We ran HSE06 ΔSCF on r²SCAN geometries on a complex of a Cl-on-O substitution and a Cl-on-O substitution in α-aluminum oxide in R3̄c, no. 167 (charge 0, atom: Al with 4 O at 1.78 to 1.93 Å and 2 Cl at 2.28 to 2.30 Å, 2.3 Å from the defect) (remark: such values missed their lab check, which had only other elements) and found that its Al 2p XPS chemical shift relative to the defect-free host is 0.23 eV.

When Al on Si's site next to a vacancy of O in Si2N2O in Cmc21 (charge -1, atom: Al with 3 N at 1.85 to 1.87 Å, part of the defect) is calculated with r²SCAN ΔSCF (remark: such values missed their lab check, which had only other elements), the Al 2p BE shift referenced to the aluminum-on-silicon defect with charge -1 is 0.10 eV, the Al 2p BE shift due to initial-state effects, relative to the Al-on-Si defect at q = -1 is 0.53 eV and the Al 2p XPS shift due to final-state effects (referenced to aluminum substituting for silicon in the -1 charge state) is -0.43 eV.